First-principles data

With HISS, we obtain for Ga on Al's site near the interface of Al2O3 on GaN(0001) (4.9 Å into the amorphous Al2O3 from interface 2, the N face, (000-1), of GaN against Al2O3, at a site bonded to 5 O) (remark: one site in one model; shallow levels aren't counted) a stable charge across the gap of GaN of 0.00 e.